Simulation summary

With r2SCAN meta-GGA, we obtain for CaLaMg4Ir2 (space group Amm2) a spectral position of the reflectivity minimum of 560 nm and a dip reflectance of 49 %.